compound; symmetry; case; theory; result; expt.
Y2Sb; P4/nmm, no. 129; -; LDA; density of states within about 0.2 eV of the Fermi level 0.818 states/eV per atom; -
Sb2STe2; R-3m, no. 166; point defect Ge_Sb, sublattice concentration 1/14; mTASK; "calculated widest gap near the Fermi level 0.701 eV; calculated gap between filled and empty levels 0.000 eV"; -
wurtz-stannite Cu2CdSiS4; -; point defect Sn_S (site 2 of 3), sublattice concentration 1/16; r2SCAN+rVV10; "calculated widest gap near the Fermi level 0.359 eV; calculated gap between filled and empty levels 0.342 eV"; undoped Cu2CdSiS4 (wurtz-stannite, Pmn21): band gap = 2.45 eV (300 K, indirect)
InAl3As2Sb2; Cmm2, no. 35; point defect Sb_In^0, simulation box of 32 atoms; r2SCAN+D3(BJ); "calculated widest gap near the Fermi level 0.332 eV; calculated gap between filled and empty levels 0.332 eV"; -
Ca2Pd3; P4/mbm; (101) surface, 10.7 Å film; r2SCAN; "mean distance to the nearest neighbour 2.723 Å; distance between the film's outermost nuclei 9.269 Å; shortest distance between two atoms 2.638 Å"; -
Sr2GdO4; Pbam, no. 55; (0 1 0) facet, 15.1 Å thick layer; PBEsol; surface energy 0.96 J/m2; -
Sc4Pt2AgZn; R-3m, no. 166; -; PBEsol; formation energy -0.80 eV/atom; -
Pd6S; P-31c, no. 163; point defect Ni_Pd, sublattice concentration 1/36; PET-OMat-S (machine-learned potential); substitution energy 0.32 eV; -